{"compound": "LuSbO3", "space_group": "R3m", "method": "DFT-PBEsol", "ΘD (elastic) [K]": 261.2}
{"compound": "Zr2GaB", "space_group": "R-3m", "method": "DFT-PBEsol", "ΘD (elastic) [K]": 395.3}
{"compound": "KCoO2", "space_group": "P63/mmc", "method": "DFT-r2SCAN", "ΘD (elastic) [K]": 634.9}
{"compound": "Pb3CdSSe3", "space_group": "Cm", "method": "DFT-HSE06", "ΘD (elastic) [K]": 189.3}
{"compound": "TiRuIr2", "space_group": "P4/mmm", "method": "DFT-PBEsol", "ΘD (elastic) [K]": 442.4}
{"compound": "Sc2OsCu", "space_group": "P4/mmm", "method": "HSEsol", "ΘD (elastic) [K]": 341.6}
{"compound": "LiZr4In", "space_group": "Cmmm", "method": "DFT-PBEsol", "ΘD (elastic) [K]": 250.7}
{"compound": "Zr2CoAs2", "space_group": "P63/mmc", "method": "DFT-HSE06", "ΘD (elastic) [K]": 425.5}